According to r²SCAN+rVV10, Hg2SbOF6 (Fd-3m) has a current spin polarization (I_maj − I_min)/(I_maj + I_min) of 0.00 %, a Fermi velocity (RMS average) of 4.94 10⁵ m/s, a lowest plasma frequency ωp along any direction of 0.85 eV, a ρλ product of 359.5 10⁻¹⁶ Ω m², a ρλ along the best axis of 359.5 10⁻¹⁶ Ω m² and a ρλ along the worst axis of 359.5 10⁻¹⁶ Ω m².